orthorhombic tantalum sulfide Ta2S5(010) surface (Pmmn) (21.9-Å-thick slab) was studied in PBEsol, where its γ_surf equals 0.58 J/m2.
The (001) surface of SnGeO4 (I41/a) (5.5 Å film) was studied in SevenNet-l3i5 (machine-learned potential), where its γ_surf equals 0.52 J/m2.
monoclinic ordered Sb2Se1.5Te1.5(010) surface (C2/m) (6.2-Å-thick slab) was studied in PBE (remark: doubtful: it includes the strain energy of another functional's geometry), where its γ_surf equals 0.43 J/m2.
orthorhombic intermetallic Hf2Al3(100) surface (Fdd2) (4.7-Å-thick slab) was studied in PET-OMat-S (machine-learned potential), where its γ_surf equals 1.68 J/m2.
monoclinic silver copper sulfide AgCuS2(010) surface (P21/c) (7.2-Å-thick slab) was studied in PBE+D3(BJ) (remark: doubtful: it includes the strain energy of another functional's geometry), where its γ_surf equals 0.75 J/m2.
Within PBE, the (110) surface of CuSn4 (Ccce) (11.3 Å film) is found to have a γ_surf of 0.42 J/m2.
trigonal platinum antimonide PtSb2(10-10) surface (P-3m1) (3.5-Å-thick slab) was studied in PBE+D3(BJ)-ATM+SOC (remark: doubtful: it includes the strain energy of another functional's geometry), where its γ_surf equals 0.90 J/m2.
Within LDA, trigonal manganese zinc selenide MnZnSe2(11-20) surface (P3m1) (6.1-Å-thick slab) (remark: doubtful: it includes the strain energy of another functional's geometry) is found to have a γ_surf of 0.54 J/m2.
The (101) surface of TiNiSi4 (P4/mmm) (9.5 Å film) was studied in r2SCAN, where its γ_surf equals 1.47 J/m2.
The (010) surface of PdSe2 (Pa-3) (9.4 Å film) was studied in r2SCAN (remark: doubtful: it includes the strain energy of another functional's geometry), where its γ_surf equals 0.10 J/m2.
ilmenite-type GeMgO3(0001) surface (R-3) (9.3-Å-thick slab) was studied in PET-MAD-S 1.6 (machine-learned potential), where its γ_surf equals 1.13 J/m2.
zinc blende CdTe(110) surface (F-43m) (4.7-Å-thick slab) was studied in PET-OMat-S+D3(BJ) (machine-learned potential), where its γ_surf equals 0.32 J/m2.
Within PBE, orthorhombic niobium vanadium phosphide NbVP2(010) surface (Imm2) (4.9-Å-thick slab) is found to have a γ_surf of 2.65 J/m2.
The (010) surface of InAl4P3As2 (Cm) (4.0 Å film) was studied in PBE, where its γ_surf equals 0.58 J/m2.
hexagonal AsBr2Pb2Rb(11-20) surface (P-6m2) (8.6-Å-thick slab) was studied in MACE-MPA-0 (machine-learned potential), where its γ_surf equals 0.24 J/m2.
The (100) surface of Ca6AuMg (C2/m) (5.9 Å film) was studied in SevenNet-l3i5 (machine-learned potential), where its γ_surf equals 0.33 J/m2.
Within PBE, rhombohedral ordered Mg0.5Zn0.5O(11-20) surface (R-3m) (8.9-Å-thick slab) (remark: doubtful: it includes the strain energy of another functional's geometry) is found to have a γ_surf of 1.66 J/m2.
Within MACE-MPA-0 (machine-learned potential), the (110) surface of Ti2MoAl (Fm-3m) (6.7 Å film) is found to have a γ_surf of 1.95 J/m2.
Within r2SCAN, tetragonal tin selenide SnSe2(110) surface (I-42d) (22.3-Å-thick slab) is found to have a γ_surf of 0.51 J/m2.
Within PW91, the (110) surface of B2 CoAl (Pm-3m) (12.0 Å film) (remark: doubtful: it includes the strain energy of another functional's geometry) is found to have a γ_surf of 2.06 J/m2.
trigonal tin oxide SnO2(0001) surface (P3221) (6.4-Å-thick slab) was studied in optB88-vdW (remark: doubtful: this method may have relaxed the cell to another structure than the given one), where its γ_surf equals 1.29 J/m2.
tetragonal rubidium nickel iron arsenide RbNiFeAs2(100) surface (I-4m2) (7.6-Å-thick slab) was studied in LDA (remark: doubtful: it includes the strain energy of another functional's geometry), where its γ_surf equals 1.00 J/m2.
Within LDA, tetragonal ordered AlP0.2As0.8(100) surface (I-4) (17.8-Å-thick slab) (remark: doubtful: it includes the strain energy of another functional's geometry) is found to have a γ_surf of 1.54 J/m2.
hexagonal lutetium gold germanide LuAuGe(11-20) surface (P63mc) (6.5-Å-thick slab) was studied in r2SCAN (remark: doubtful: it includes the strain energy of another functional's geometry), where its γ_surf equals 1.37 J/m2.